{"compound": "SiO2/4H-SiC(11-20)", "system": "C atom (bonded to 4 Si at 1.83 to 1.90 Å; 3.1 Å from the defect's centre; 2.2 Å into the 4H-SiC from the interface) at Si on C's site (charge 0; 3.7 Å into the 4H-SiC from the interface) in a stack", "method": "HSE06 ΔSCF", "remark": "atoms' shifts narrowly missed their lab check; one small model of the interface", "ΔBE (C 1s, same atom, with defect minus without) [eV]": -0.03}
{"compound": "single Nb adatom on clean AlN(10-10)", "system": "non-reacted adsorption configuration", "method": "rev-vdW-DF2", "remark": "the same calculation in r2SCAN+rVV10 missed its lab check; the program warned about an electronic state", "atomic binding energy to the surface, referenced to the atom in vacuum (positive if bound) [eV]": 4.18}
{"compound": "diamond (carbon)", "system": "Cu interstitial defect (Cu_i), q = -2, 1 unpaired spin, defect density 1e20 cm⁻³, RTA at 300 K without phonon-carrier scattering", "method": "PBEsol (partly with r²SCAN force constants) + T-matrix and Boltzmann transport", "remark": "the same calculation in r2SCAN missed its lab check on dopants that give free carriers; leaves out scattering by the defect's spin or reorientation; from a small supercell, whose images affect the defect strongly", "phonon frequency at 50% cumulative lattice thermal conductivity [THz]": 10, "phonon mean free path ℓ at which the normalised accumulated κ is 50% [nm]": 87}
{"compound": "hydroxylated hexagonal-phase La2O3 (0001) (OH coverage = 10.0 nm⁻²)", "system": "reaction O-H* + WF6 → O-WF5* + HF (first ligand exchange), slab model with a 1.20 nm² lateral cell", "method": "transition-state theory on ωB97M-V//r²SCAN+rVV10", "remark": "r2SCAN+rVV10 missed its lab check on barriers; a higher saddle may lie on the way; a more strongly bound state lies off this path; other bonds change too", "log₁₀ of the first-order rate constant for reaction from the adsorbed state, in s⁻¹, at 100 °C": -2.3, "log₁₀ of the first-order rate constant for reaction from the adsorbed state, in s⁻¹, at 200 °C": 0.5, "log₁₀ of the first-order rate constant for reaction from the adsorbed state, in s⁻¹, at 300 °C": 2.3, "log₁₀ of the first-order rate constant for reaction from the adsorbed state, in s⁻¹, at 400 °C": 3.6}